DFT results

In2SiO5 (space group Pnnm) / r2SCAN meta-GGA / E_f: -2.23 eV/atom
Y3SnC (space group Pm-3m) / r2SCAN meta-GGA / average frequency weighted by the Y partial VDOS: 143 cm-1 / average frequency weighted by the Sn partial VDOS: 98 cm-1 / average frequency weighted by the C partial VDOS: 442 cm-1
InNbO4 (space group C2/m), holes / r2SCAN with spin–orbit coupling / S at carrier concentration 1e+18 cm⁻³ and T = 600 K: 774 μV/K / S at carrier concentration 1e+19 cm⁻³ and T = 600 K: 575 μV/K / S at carrier concentration 1e+20 cm⁻³ and T = 600 K: 378 μV/K / S at carrier concentration 1e+21 cm⁻³ and T = 600 K: 187 μV/K
Na2Cd3(P2O7)2 (space group P-1), free carriers (electrons) / r2SCAN with spin–orbit coupling / S at carrier concentration 1e+18 cm⁻³ and T = 900 K: -540 μV/K / S at carrier concentration 1e+19 cm⁻³ and T = 900 K: -343 μV/K / S at carrier concentration 1e+20 cm⁻³ and T = 900 K: -161 μV/K
barium copper sulfide BaCu2S2 (space group I4/mmm), free holes / r2SCAN with spin–orbit coupling (remark: The undoped crystal's own electrons and holes change the coefficient by 10 μV/K or more up to 10¹⁸ per cm³ at 600 K and up to 10¹⁹ at 900 K, and the second set's often at heavier doping and lower temperature too. Those values, of which some even have their sign reversed, hang on the gap, and on giving electrons and holes the same relaxation time. r2SCAN usually makes a gap too narrow. HSE06 gives these bands a gap of 1.45 eV) / S at carrier concentration 1e+18 cm⁻³ and T = 900 K: -235 μV/K / S at carrier concentration 1e+19 cm⁻³ and T = 900 K: 336 μV/K / S at carrier concentration 1e+20 cm⁻³ and T = 900 K: 425 μV/K / S at carrier concentration 1e+21 cm⁻³ and T = 900 K: 233 μV/K
zirconium titanium oxide ZrTiO4 (space group P2/c), free holes / HSE06 with spin–orbit coupling / maximum PF/τ at 300 K: 16 ×10¹⁰ W/(m K² s) / maximum PF/τ at 600 K: 43 ×10¹⁰ W/(m K² s) / maximum PF/τ at 900 K: 59 ×10¹⁰ W/(m K² s)
silver gallium selenide AgGaSe2 (space group P-4m2) / r2SCAN+rVV10 / specific heat at constant volume at 298 K: 0.284 kJ/(kg K)
ZnInAsTe (space group R3m) / r2SCAN+rVV10 / 298 K rms displacement ⟨u_c²⟩^(1/2) of tellurium atoms: 0.104 Å / u_rms of Te perpendicular to c at 298 K: 0.107 Å